DFT results

According to r²SCAN on r²SCAN+rVV10 geometries, a surface Ti atom (bonded to 5 O, and to Cl of the adsorbate; 0.8 Å below the adsorbate-free surface's top heavy atom; one of 2 alike) beside intact adsorbed MoOCl4 on pristine anatase TiO2(101) (surface coverage 0.86 nm⁻²) (remark: partly dissociated, with a bond stretched by over 18%; at best metastable, as a reacted form is lower) has a Q_Bader of Ti (ground state) of 2.28 e, a final-state Bader charge of Ti, including the core-hole charge of 2.07 e and a CLS_max − CLS_min for Ti 2p3/2 over like atoms (initial state) of 0.13 eV. At the r²SCAN on r²SCAN+rVV10 geometries level, a surface Ti atom (bonded to H and 5 N; level with the adsorbate-free surface's top heavy atom) beside reacted BuPO3H2 (split into C4H10O3P (on Ti) and H (on Ti)) on TiN(100) (clean surface) (surface coverage 0.56 nm⁻²) (remark: other products may be lower) shows a Q_Bader of Ti (ground state) of 1.88 e and a final-state Bader charge of Ti, including the core-hole charge of 1.49 e.